First-principles data

Compound; Symmetry; System; Functional; Remark; Substitution energy E_sub [eV]
HfIrAl5; P4/mmm; Ti substituting for Hf, 1 in 4; hybrid DFT (HSE06); -; 0.2
trigonal Ba2 Na1 O9 Ta3; P-3m1, no. 164; sulfur incorporated on the oxygen sublattice (S_O) (4-fold site), substituted fraction x = 1/18; MS1; doubtful: it includes the strain energy of another functional's geometry; 3.7
L12 MnNi3; Pm-3m, no. 221; cadmium incorporated on the manganese sublattice (Cd_Mn), substituted fraction x = 1/8; hybrid DFT (HSE06); doubtful: it includes the strain energy of another functional's geometry; 1.5
monoclinic Nb1 Ni1 Te5; P21/m, no. 11; zinc incorporated on the nickel sublattice (Zn_Ni), substituted fraction x = 1/4; rVV10; -; 0.6
delafossite PtCoO2; -; silicon incorporated on the cobalt sublattice (Si_Co), substituted fraction x = 1/7; hybrid DFT (HSE06); doubtful: it includes the strain energy of another functional's geometry; -2.4
Sr4BiTe3; Pm-3m; I substituting for Te, 1 in 12; PET-MAD-S 1.6 (machine-learned potential); -; -0.8
K5HBr4; I4/mmm; rubidium substituting for potassium (next to 6 Br), 1 out of 15; DFT-PBEsol; doubtful: it relaxed to a cell whose proportions differ from the given one's by over 8%; 0.0
B20 PtAl; P213; Fe substituting for Pt, 1 in 16; BEEF-vdW; doubtful: it includes the strain energy of another functional's geometry; 1.8
tetragonal As2 In4 P1 Sb1; I-42m, no. 121; titanium incorporated on the indium sublattice (Ti_In), substituted fraction x = 1/16; DFT-PBEsol; -; 0.3
Mg2Cd3ZnS6; P3m1; In substituting for Cd (site 1 of 3), 1 in 12; DFT (LDA); doubtful: it includes the strain energy of another functional's geometry; 1.0
tetragonal As1 Ca2 Cs2 P1; P4mm, no. 99; sodium incorporated on the calcium sublattice (Na_Ca), substituted fraction x = 1/8; DFT-PBEsol; -; 2.2
rhombohedral Al3 Sc2 Zn1; R-3m, no. 166; niobium incorporated on the scandium sublattice (Nb_Sc), substituted fraction x = 1/8; hybrid DFT (HSE06); -; 0.5
Si2CGe; Pmm2; B substituting for Si (site 6 of 6), 1 in 24; r2SCAN+rVV10; -; -0.8
Ti2TlC MAX phase; -; silicon incorporated on the carbon sublattice (Si_C), substituted fraction x = 1/8; rSCAN; doubtful: it includes the strain energy of another functional's geometry; 3.1
zircon-type ScVO4; I41/amd, no. 141; tantalum incorporated on the vanadium sublattice (Ta_V), substituted fraction x = 1/6; PET-MAD-S 1.6 (machine-learned potential); -; -0.7
chalcopyrite AgInSe2; I-42d; W substituting for In, 1 in 8; DFT (r2SCAN); -; 3.2